Computed values

We ran ωB97M-V//ωB97X-D3(BJ) on the product complex of the gas-phase abstraction Cu(Me-amd) + O → Cu(CH3NC(CH3)NCH2) + OH (triplet; Me-amd: N,N'-dimethylacetamidinate) (remark: not checked against measurements) and found that its enthalpy at 298 K with respect to the infinitely separated reactants is -350.9 kJ mol⁻¹.
When Al(CH3)I(ads) → AlI(ads) + CH3(ads) on η2-phase CuAl(001), Al/Cu-terminated, Miller indices referred to axes b < c < a is calculated with harmonic transition-state theory on rev-vdW-DF2 (remark: this method missed its lab check on barriers), the log10 k_fwd (s⁻¹) at 200 °C is 5.1, the log10 k_fwd (s⁻¹) at 300 °C is 6.3, the log10 k_fwd (s⁻¹) at 400 °C is 7.2 and the log10 of the backward rate constant in site⁻¹ s⁻¹ at 300 °C and unit coverages is 5.9.
When the reaction Ge-H* + ZnEt2 → Ge-ZnEt* + C2H6 (ligand exchange on a hydrogen-ended surface) on Ge(111) saturated with one H on every outermost Ge atom (1.25 nm² slab cell) is calculated with rev-vdW-DF2//r²SCAN+rVV10 (remark: not checked against measurements), the Ea (relative to the adsorbed state) is 1.01 eV, the ETS − E(separated reactants) is 0.65 eV, the reverse activation barrier measured from the adsorbed final state is 2.05 eV and the ΔE‡_overall, largest rise from any state to a subsequent one, desorption step included is 1.01 eV.
We ran one-shot HSE06 on r²SCAN+rVV10 orbitals and geometries on a free-standing (111) slab of polar orthorhombic (Pca21) HfO2 with 5 cation layers (c as the polar axis, 4 O removed from each side per 45 Å² cell, 2 F added for every O removed) (remark: not checked against measurements; the k-mesh can miss a band edge) and found that its electron affinity from the bulk CBM at the negative polar surface is 3.61 eV.
We ran HSE on an O vacancy plus F close to the interface between SiO2 and a polar face of GaN (amorphous SiO2 on GaN(000-1) (N face), interface no. 2, 1.4 Å from the interface into the SiO2) (remark: one site in one model; this method missed its lab check) and found that its isotropic 69Ga hyperfine splitting constant of the atom bearing the most spin density, in the 0 charge state is 6456.3 MHz.
We ran optB86b-vdW on a 5-layer stack of BN in Ab Bc Ab Ba Cb stacking (stacking sequence read from the bottom up, capital letters denote anions) (remark: not checked against measurements; this method probably binds layers somewhat too strongly) and found that its binding energy per pair of adjacent layers is 25.48 meV Å⁻².
When CH3N adsorbed on Al-terminated D023-ZrAl3(110) is calculated with rev-vdW-DF2, the nearest-neighbour N_ads–Al_surf distance is 1.88 Å, the nearest-neighbour N_ads–Zr_surf distance is 2.41 Å, the C-H bond length of the adsorbed species is 1.10 Å and the C-N bond length of the adsorbed species is 1.48 Å.
When near-interfacial V_N (H added) in Si3N4/Si(001) (in the amorphous Si3N4, 3.7 Å away from interface 1) is calculated with HISS (remark: one site in one model; not checked against measurements), the detachment energy of hydrogen as a free atom, with the charge state staying at 0 is 3.26 eV, the detachment energy of hydrogen as a free atom, with the charge state staying at -1 is 1.41 eV, the Eb vs. free H atom (EF at Si midgap, positive if bound) is 3.17 eV and the Eb vs. free H atom (EF = EC of Si, positive if bound) is 2.84 eV.